According to DD-PBE0 on HSE06 geometries, Ir on Ga's site in InGaZnO4 (P2/m) (Ga and Zn ordered in rows, charge +3, spin 1/2, about Cs symmetry) has a total net spin on gallium atoms of 0.00 electrons, a total net spin on indium atoms of 0.00 electrons, a total net spin on iridium atoms of 0.51 electrons, a total net spin on oxygen atoms of 0.48 electrons and a total net spin on zinc atoms of 0.01 electrons. At the hybrid DFT (HSE06) level, a Ga_N center in GaN (q = +2, S = 1, approx. C3v) shows a total net spin on gallium atoms of 1.33 electrons and a total net spin on nitrogen atoms of 0.67 electrons. According to DD-PBE0 on HSE06 geometries, a vacancy of Ga in beta-Ga2O3 (C2/m) (charge 0, spin 1/2, on the Ga site with 4 O at a mean 1.84 Å, about C1 symmetry) (remark: this charge is never the stable one) has a total net spin on gallium atoms of 0.00 electrons and a total net spin on oxygen atoms of 1.00 electrons.